DFT results

Q: What does DFT-r2SCAN give for Y₃MgIr₂PdZn₂ [Amm2, orthorhombic]?
A: The 4d orbital population per Y atom (occupied states) is 2.2, the occupied Y 4d band centre relative to E_F is -2.63 eV, the 5d orbital population per Ir atom (occupied states) is 8.3, the occupied Ir 5d band centre relative to E_F is -2.48 eV, the 4d orbital population per Pd atom (occupied states) is 9.5 and the occupied Pd 4d band centre relative to E_F is -3.49 eV.

Task: estimate the DFT-r2SCAN result for Sr2Zn4SnSi3 [P-4m2].
Answer: 3p orbital population per Si atom (occupied states) 3.9 and occupied Si 3p band centre relative to E_F -2.98 eV

Task: estimate the r²SCAN+rVV10 result for Nb₃SeI₄Br₃ [P3m1, trigonal].
Answer: 4p orbital population per Br atom (occupied states) 5.2 and mean energy of the filled bromine 4p states measured from the valence band edge -4.04 eV

Task: estimate the DFT-r2SCAN result for LaAg₄Au [F-43m, cubic].
Answer: 5d orbital population per Au atom (occupied states) 9.7 and occupied Au 5d band centre relative to E_F -4.05 eV

Q: What does DFT-r2SCAN give for YFeCo₃B [P6/mmm, hexagonal]?
A: The 2p orbital population per B atom (occupied states) is 2.8 and the occupied B 2p band centre relative to E_F is -4.11 eV.

Task: estimate the r²SCAN+rVV10 result for RbNaTiS₃ [Cmcm, orthorhombic].
Answer: 4p orbital population per Rb atom (occupied states) 6.0, mean energy of the filled rubidium 4p states measured from the valence band edge -10.27 eV, 3d orbital population per Ti atom (occupied states) 2.6, 3p orbital population per S atom (occupied states) 4.9 and mean energy of the filled sulfur 3p states measured from the valence band edge -1.74 eV

Task: estimate the DFT-r2SCAN result for Zr₄Zn₃In [P4/mmm, tetragonal].
Answer: 5p orbital population per In atom (occupied states) 2.3 and occupied In 5p band centre relative to E_F -2.89 eV

Q: What does DFT-r2SCAN give for K2Zn3RhF12 [C2/m]?
A: The 2p orbital population per F atom (occupied states) is 5.7 and the occupied F 2p band centre relative to E_F is -3.62 eV.

Q: What does r²SCAN+rVV10 give for Y₅CoTe₂ [Pnma, orthorhombic]?
A: The 4d orbital population per Y atom (occupied states) is 2.2, the occupied Y 4d band centre relative to E_F is -1.91 eV, the 3d orbital population per Co atom (occupied states) is 7.8, the occupied Co 3d band centre relative to E_F is -1.96 eV, the 5s orbital population per Te atom (occupied states) is 1.6 and the occupied Te 5s band centre relative to E_F is -12.79 eV.

Q: What does DFT-r2SCAN give for La2RhSi [P21/m]?
A: The 5d orbital population per La atom (occupied states) is 2.2, the occupied La 5d band centre relative to E_F is -2.00 eV, the 4f orbital population per La atom (occupied states) is 0.2, the occupied La 4f band centre relative to E_F is -1.74 eV, the 4d orbital population per Rh atom (occupied states) is 8.3 and the occupied Rh 4d band centre relative to E_F is -2.71 eV.

Task: estimate the DFT-r2SCAN result for Ti₄Ta₂NbMo₂ [P-1, triclinic].
Answer: 4d orbital population per Mo atom (occupied states) 5.5 and occupied Mo 4d band centre relative to E_F -1.83 eV

Task: estimate the DFT-r2SCAN result for Hf₂V₃Ni [R-3m, rhombohedral].
Answer: 5d orbital population per Hf atom (occupied states) 3.1, occupied Hf 5d band centre relative to E_F -1.75 eV, 3d orbital population per V atom (occupied states) 4.0, occupied V 3d band centre relative to E_F -1.39 eV, 3d orbital population per Ni atom (occupied states) 8.7 and occupied Ni 3d band centre relative to E_F -2.56 eV

Task: estimate the DFT-r2SCAN result for Zn₃GaB₆PO₁₂ [R3m, rhombohedral].
Answer: 3d orbital population per Zn atom (occupied states) 9.9, mean energy of the filled zinc 3d states measured from the valence band edge -4.80 eV, 4s orbital population per Ga atom (occupied states) 0.7, mean energy of the filled gallium 4s states measured from the valence band edge -6.49 eV, 4p orbital population per Ga atom (occupied states) 1.0 and mean energy of the filled gallium 4p states measured from the valence band edge -4.76 eV

Q: What does DFT-r2SCAN give for La2Pd3AuGa4 [P-4m2]?
A: The 5d orbital population per La atom (occupied states) is 2.0, the occupied La 5d band centre relative to E_F is -2.41 eV, the 4f orbital population per La atom (occupied states) is 0.2, the occupied La 4f band centre relative to E_F is -1.80 eV, the 4d orbital population per Pd atom (occupied states) is 9.2 and the occupied Pd 4d band centre relative to E_F is -3.38 eV.

Task: estimate the DFT-r2SCAN result for AgAuO₂ [I4₁22, tetragonal].
Answer: 4d orbital population per Ag atom (occupied states) 9.7, occupied Ag 4d band centre relative to E_F -3.05 eV, 5d orbital population per Au atom (occupied states) 8.9, occupied Au 5d band centre relative to E_F -4.68 eV, 2p orbital population per O atom (occupied states) 4.9 and occupied O 2p band centre relative to E_F -4.57 eV

Q: What does DFT-r2SCAN give for MnCu₆Ge₂ [C2/m, monoclinic]?
A: The 4p orbital population per Ge atom (occupied states) is 3.4 and the occupied Ge 4p band centre relative to E_F is -3.85 eV.

Task: estimate the r²SCAN+rVV10 result for C12H16Cl4N2O6Pd [P-1].
Answer: 2p orbital population per C atom (occupied states) 2.4, mean energy of the filled carbon 2p states measured from the valence band edge -5.55 eV, 2p orbital population per O atom (occupied states) 4.7, mean energy of the filled oxygen 2p states measured from the valence band edge -4.49 eV, 3p orbital population per Cl atom (occupied states) 5.5 and mean energy of the filled chlorine 3p states measured from the valence band edge -1.99 eV

Q: What does DFT-r2SCAN give for Cu₅Zn₄ [I4/mmm, tetragonal]?
A: The 3d orbital population per Cu atom (occupied states) is 9.8, the occupied Cu 3d band centre relative to E_F is -3.29 eV, the 3d orbital population per Zn atom (occupied states) is 10 and the occupied Zn 3d band centre relative to E_F is -7.83 eV.

Q: What does DFT-r2SCAN give for RbNiPuS3 [Cmcm]?
A: The 4p orbital population per Rb atom (occupied states) is 6.0, the mean energy of the filled rubidium 4p states measured from the valence band edge is -11.27 eV, the 3d orbital population per Ni atom (occupied states) is 8.6, the mean energy of the filled nickel 3d states measured from the valence band edge is -2.07 eV, the 6d orbital population per Pu atom (occupied states) is 2.4 and the 5f orbital population per Pu atom (occupied states) is 5.2.

Task: estimate the DFT-r2SCAN result for Na₂CePuS₄ [P2/m, monoclinic].
Answer: 3p orbital population per S atom (occupied states) 4.8 and mean energy of the filled sulfur 3p states measured from the valence band edge -3.23 eV

Q: What does DFT-r2SCAN give for Ti2Au6In [C2/m]?
A: The 5p orbital population per In atom (occupied states) is 2.6 and the occupied In 5p band centre relative to E_F is -4.35 eV.

Task: estimate the DFT-r2SCAN result for CeAuZn [Pnma].
Answer: 3d orbital population per Zn atom (occupied states) 9.9 and occupied Zn 3d band centre relative to E_F -7.41 eV

Task: estimate the r²SCAN+rVV10 result for K(NH₃)₂I [C2/c, monoclinic].
Answer: 5p orbital population per I atom (occupied states) 5.7 and mean energy of the filled iodine 5p states measured from the valence band edge -0.43 eV

Q: What does r²SCAN+U give for AgBiCu₂F₈ [I422, tetragonal]?
A: The 3d orbital population per Cu atom (occupied states) is 9.1, the mean energy of the filled copper 3d states measured from the valence band edge is -3.93 eV, the 2p orbital population per F atom (occupied states) is 5.7 and the mean energy of the filled fluorine 2p states measured from the valence band edge is -4.04 eV.

Q: What does r²SCAN+U give for Sr₄CuRu₃O₁₂ [I4/mmm, tetragonal]?
A: The 3d orbital population per Cu atom (occupied states) is 9.1, the occupied Cu 3d band centre relative to E_F is -4.61 eV, the 4d orbital population per Ru atom (occupied states) is 5.7, the occupied Ru 4d band centre relative to E_F is -4.78 eV, the 2p orbital population per O atom (occupied states) is 5.1 and the occupied O 2p band centre relative to E_F is -3.84 eV.

Q: What does r²SCAN+rVV10 give for Ba₅Sb₃O [I4/mcm, tetragonal]?
A: The 5p orbital population per Ba atom (occupied states) is 5.9, the mean energy of the filled barium 5p states measured from the valence band edge is -13.49 eV, the 5s orbital population per Sb atom (occupied states) is 1.8, the mean energy of the filled antimony 5s states measured from the valence band edge is -8.14 eV, the 5p orbital population per Sb atom (occupied states) is 4.7 and the mean energy of the filled antimony 5p states measured from the valence band edge is -1.29 eV.

Q: What does DFT-r2SCAN give for YbMo2Al4 [I4/mmm]?
A: The 5d orbital population per Yb atom (occupied states) is 2.2, the occupied Yb 5d band centre relative to E_F is -3.08 eV, the 4f orbital population per Yb atom (occupied states) is 13.6, the occupied Yb 4f band centre relative to E_F is -0.63 eV, the 4d orbital population per Mo atom (occupied states) is 5.4 and the occupied Mo 4d band centre relative to E_F is -2.18 eV.

Task: estimate the DFT-r2SCAN result for AgIn(SO₄)₂ [R-3, rhombohedral].
Answer: 3p orbital population per S atom (occupied states) 1.2, mean energy of the filled sulfur 3p states measured from the valence band edge -6.50 eV, 2p orbital population per O atom (occupied states) 4.8 and mean energy of the filled oxygen 2p states measured from the valence band edge -3.28 eV

Task: estimate the DFT-r2SCAN result for Tb₃Ru₄Si₁₂ [Cmce, orthorhombic].
Answer: 5d orbital population per Tb atom (occupied states) 2.3, occupied Tb 5d band centre relative to E_F -3.73 eV, 4d orbital population per Ru atom (occupied states) 7.6, occupied Ru 4d band centre relative to E_F -3.27 eV, 3p orbital population per Si atom (occupied states) 2.7 and occupied Si 3p band centre relative to E_F -4.57 eV

Task: estimate the DFT-r2SCAN result for La₂MgNi₃Ge₄ [P-4m2, tetragonal].
Answer: 4s orbital population per Ge atom (occupied states) 1.4, occupied Ge 4s band centre relative to E_F -8.68 eV, 4p orbital population per Ge atom (occupied states) 3.1 and occupied Ge 4p band centre relative to E_F -2.85 eV

Q: What does DFT-r2SCAN give for KBeCmF₆ [P2₁/m, monoclinic]?
A: The 3p orbital population per K atom (occupied states) is 6.0, the mean energy of the filled potassium 3p states measured from the valence band edge is -11.40 eV, the number of electrons in occupied 6d states per curium atom is 0.9, the centre of the filled Cm 6d band with respect to the valence band maximum is -4.14 eV, the number of electrons in occupied 5f states per curium atom is 7.1 and the centre of the filled Cm 5f band with respect to the valence band maximum is -0.19 eV.

Q: What does DFT-r2SCAN give for BaAg2In2 [Pnma]?
A: The 5p orbital population per Ba atom (occupied states) is 6.0, the occupied Ba 5p band centre relative to E_F is -13.85 eV, the 4d orbital population per Ag atom (occupied states) is 9.8, the occupied Ag 4d band centre relative to E_F is -4.99 eV, the 5s orbital population per In atom (occupied states) is 1.4 and the occupied In 5s band centre relative to E_F is -5.28 eV.